[PBE0-D3(BJ)//ωB97X-D3(BJ)] gaseous IrF6, name: iridium hexafluoride (remark: the doublet is spin-contaminated, so the true gap may differ much): doublet-state electronic energy with respect to the quartet state = 0.51 eV
[harmonic transition-state theory on rev-vdW-DF2] Al(N(CH₃)₂)2(acac)* → Al(N(CH₃)₂)2* + acac* on the Al/Co-terminated CoAl(110) surface, acac: acetylacetonate (remark: this method missed its lab check on barriers): log10 of the rate constant of the forward reaction in s⁻¹ at 200 °C = 6.2, log10 of the rate constant of the forward reaction in s⁻¹ at 300 °C = 7.7, log10 of the rate constant of the forward reaction in s⁻¹ at 400 °C = 8.7, log10 of the backward rate constant in site⁻¹ s⁻¹ at 300 °C and unit coverages = 9.9, log10 of the reactive sticking coefficient at 300 °C = 0.0
[HSE06 (partly with r²SCAN force constants) + T-matrix and Boltzmann transport] beta-SiC, Mo on the Si site (Mo(Si)), neutral charge state, spin moment 2 μ_B, defect density 1×10²⁰ cm⁻³ (remark: the same calculation in r2SCAN missed its lab check; leaves out scattering by the defect's spin or reorientation; may not be converged in the phonon mesh; from a small supercell, whose images affect the defect strongly): lattice thermal conductivity κ_L at 300 K for a boundary mean free path of 20 nm = 31.6 W m⁻¹ K⁻¹, lattice thermal conductivity κ_L at 300 K for a boundary mean free path of 100 nm = 71.0 W m⁻¹ K⁻¹, lattice thermal conductivity κ_L at 300 K for a boundary mean free path of 1000 nm = 115 W m⁻¹ K⁻¹
[ωB97X-D3(BJ)] gaseous Si2F6⁺, doublet, cation of: hexafluorodisilane: bond length between Si and F = 1.545 Å, Si–Si interatomic distance = 2.713 Å
[r²SCAN+rVV10] (110)-oriented TiO₂/HfO₂ superlattice in the rutile structure, alternating 2 and 1 cation layers, zero stress, space group P1̄, ideal rutile axes with a ≤ b (remark: not checked against measurements; the rutile cell can't hold a distortion that may lower it): a = 4.686 Å, lattice parameter b = 4.696 Å, unit cell parameter c = 3.062 Å, volume per formula unit = 33.67 Å3, largest absolute difference between a cell angle and 90° = 1.4 °
[PBEsol] clean (2 × 1) Si(001) surface, band of the bend of SiH bonded to C and two Si (mixed with the skeletal bend at C bonded to four Si; C-Si stretch of SiH bonded to C and two Cl; the higher in wavenumber of 2 such; one mode per cell) at the reacting site after the step SiH2Cl2(g) → SiHCl2* + H* (at the two atoms of one dimer (bare Si and bare C)), lateral cell size 2.4 nm² (remark: the product may have lower forms): harmonic normal-mode frequency = 708 cm^-1
[HSE06] ferroelectric orthorhombic ZrO₂, Ge on the Zr site (Ge(Zr)) (remark: the carriers may be the host's own; a charge may not be stable; the host's gap may be too narrow): E(0/2+) - E_VBM = 1.01 eV, E_CBM - E(0/2+) = 4.51 eV
[r²SCAN-D4//PBE0-D3(BJ)] gas-phase reaction Rh(MeCp)(CO)2 + NH3 → Rh(NH2)(CO)2 + MeCpH (remark: not checked against measurements; the saddle lies below the separated products; the barrier from the reactants' complex may be much higher): ΔH^‡ at 298 K for one step, referenced to isolated reactants = 102.7 kJ/mol
[RPBE//rev-vdW-DF2] the reaction SiF2I* → SiFI* + F* on Si-terminated C49-TiSi2(021) (axes a < c < b) (remark: a pose with a barely broken bond is lower): activation energy from the adsorbed reactant = 0.75 eV
[r²SCAN+rVV10] cation-codoped polar orthorhombic ZrO₂ containing Mg (3.12% of cation sites) and W (3.12% of cation sites), stress-free, Zr₃₀MgWO₆₄ SQS supercell, one configuration: mean static relative permittivity at constant strain = 25.8, ε_11^S (static, a = long axis) = 21.8, low-frequency dielectric constant along [010], clamped cell = 27.4, low-frequency dielectric constant along [001], the polar axis, at constant strain = 28.1
[B3LYP-D4/C-PCM with no outer waters] aqueous [Ba(HO2)(OH)(H2O)6], distorted dodecahedral, singlet, ligand bound by 1 O, protonated at O; ligand, in any protonation state: peroxide: highest harmonic vibrational frequency = 3851 cm^-1
[r²SCAN+rVV10 on rev-vdW-DF2 geometries] bare Ru(0001) surface, ordered monolayer of the phosphonic acid C4H11O3P (R-PO(OH)2 → RPO3H* + ½ H2, R = butyl), packing density 4.54 molecules/nm², 2 per supercell (remark: not checked against measurements): SAM formation energy per molecule vs the unfunctionalized surface and gas-phase precursor (negative if exothermic) = -2.69 eV, Φ_bare = 5.16 eV
[HSE06 on r²SCAN geometries] amorphous In-Ga-Zn-O (In:Ga:Zn = 2:1:2), O atom (bonded to 3 In; 2.75 Å from the defect) at an O vacancy holding two H (charge 0; as two H on metals; the missing O was bonded to 3 In and 1 Ga; nearest metals Ga at 1.9 Å, In at 2.3 Å, In at 2.6 Å, In at 2.6 Å and Ga at 3.3 Å) (remark: such values missed their lab check; a learned potential made the glass): ¹⁷O quadrupole coupling constant (C_Q) = 6.02 MHz
[r²SCAN + Boltzmann transport] In1 Lu1 Pd1 in P6̄2m, #189 (remark: this method missed its lab check; the phonons aren't converged): electron mean free path λ along a at 295 K, from the ρλ product and the phonon-limited resistivity = 4.02 nm, electron mean free path λ along c at 295 K, from the ρλ product and the phonon-limited resistivity = 3.59 nm, current-weighted electron mean free path along the a axis at 295 K = 5.30 nm, c-axis electron mean free path at 295 K (current-weighted average) = 4.21 nm
[a collision-limit estimate on CCSD(T)//PBE0-D3(BJ)] the gas-phase reaction SnCl2(NH3) → SnCl2 + NH3 (remark: not checked against measurements): common logarithm of an upper bound on the high-pressure-limit rate constant in s⁻¹ at 200 °C = 7.5, common logarithm of an upper bound on the high-pressure-limit rate constant in s⁻¹ at 300 °C = 9.1, common logarithm of an upper bound on the high-pressure-limit rate constant in s⁻¹ at 400 °C = 10.2
[r²SCAN with HSE06 band edges + a polaron self-interaction correction] HfSiO4 in I41/amd, interstitial F (remark: a lower state may be missing; a charge may not be stable): zero-phonon energy for electron capture at a centre of charge 0 = 4.90 eV, lattice relaxation energy for electron capture by the 0 charge state = 1.98 eV, average phonon energy for electron capture in charge state 0 = 74 meV, Huang–Rhys factor (lower bound) for electron capture in the 0 charge state = 26.8, classical electron capture barrier for charge state 0 = 1.08 eV, full width at half maximum of the emission band at 300 K for electron capture at charge 0 = 0.95 eV
[r²SCAN+rVV10] wurtzite AlN with Be on 25% of the cation sites and Si on 25% of the cation sites, stress-free, one quasi-random Al24Be12Si12N48 cell, single domain (remark: not checked against measurements): piezoelectric stress coefficient e33 = 1.09 C/m2, piezoelectric stress coefficient e31 = -0.33 C/m2, piezoelectric stress coefficient e15 = -0.15 C/m2, effective piezoelectric stress coefficient e31,f of a clamped film = -0.60 C/m2
[HISS + transition-state theory with r²SCAN prefactors] hydrogen interstitial (H_i) in a-In-Ga-Zn-O with In:Ga:Zn = 1:3:6, sample #2, 154 atoms (remark: a learned potential made the glass; the activation energy is too high, to judge by measurements): log10 D_eff [cm²/s] (T = 100 °C, E_F = CBM, trapping at q = -1) = -18.3, log10 D_eff [cm²/s] (T = 200 °C, E_F = CBM, trapping at q = -1) = -14.6, log10 D_eff [cm²/s] (T = 300 °C, E_F = CBM, trapping at q = -1) = -12.2, log10 D_eff [cm²/s] (T = 400 °C, E_F = CBM, trapping at q = -1) = -10.5
[HSE06 ΔSCF on r²SCAN+rVV10 geometries] α-cristobalite SiO₂(101) slab terminated by 2.4 Me3SiO and 2.4 OH groups per nm² of surface, C atom (bonded to 3 H and Al; one of 3 alike) of intact adsorbed AlMe3, adsorbed at a surface density of 0.61 × 10¹⁴ per cm² (remark: its lab check passed, but had no case like this; one of several forms of this termination): C 1s XPS peak position on a binding-energy scale zeroed at the adsorbate-free surface's vacuum level and calibrated with one measured line = 287.70 eV
[r²SCAN] LuGe2 in Cmcm, r2SCAN structure, axes c < a < b: average carrier speed at the Fermi level = 8.84 ×10⁵ m/s
[transition-state theory on rev-vdW-DF2//r²SCAN+rVV10 (no better than guessing on published processes)] bare W(110) versus amorphous Si3N4 with 4.3 NH2 and 4.3 NH per nm², initial uptake of Si2Cl6 after the inhibitor aniline (100 Pa; a full layer wherever it stays), precursor at 10 Pa (remark: this method missed its lab check on sticking probabilities; first steps on ideal surfaces, not a film's selectivity; one patch of a glass that a learned potential made; the limits are for a further step that takes 1 s or no time; the slab has a lower form; this approach missed its lab check on selectivity; uptake on W(110) is rough): lower estimate of log10 of the relative uptake rate, W(110) vs. Si₃N₄, at T = 400 °C = 0.9, lower estimate of log10 of the relative uptake rate, W(110) vs. Si₃N₄, at T = 550 °C = -1.4, upper estimate of log10 of the uptake rate on W(110) relative to Si₃N₄ at 400 °C = 3.4, upper estimate of log10 of the uptake rate on W(110) relative to Si₃N₄ at 550 °C = 3.9
[r²SCAN] Ca-substituted m-phase HfO₂ (P21/c) with a Ca cation fraction of 3.12% and a compensating O-vacancy fraction of 1.56%, epitaxially strained to the (001) plane of the polar phase at +3% biaxial strain, in its own lowest-energy orientation, single Hf₃₁CaO₆₃ SQS (remark: not checked against measurements): mean static relative permittivity at constant strain = 18.0, clamped out-of-plane static permittivity, with the long and twofold axes both in the film plane = 19.6, direction-averaged optical permittivity = 4.47, smallest principal component of the clamped static dielectric tensor = 15.5, intermediate principal clamped static permittivity ε^S = 18.9, maximum principal static dielectric constant, strain-clamped = 19.7
[r²SCAN+rVV10] Te on Se's site in free-standing monolayer 1T-ZrSe2 (remark: not checked against measurements): charge-neutral formation energy, solid Te and solid Se references = 0.83 eV
[RPBE//r²SCAN+rVV10] Mo(110)-(2×1)-O (0.5 ML, threefold hollow sites), reaction aniline → NHPh* + H* (by N-H scission, with the H going to the surface's O), lateral cell area: 1.12 nm² (remark: r2SCAN+rVV10 missed its lab check on barriers): activation energy from the adsorbed state = 0.99 eV, apparent barrier (transition state vs. separated reactants) = 1.06 eV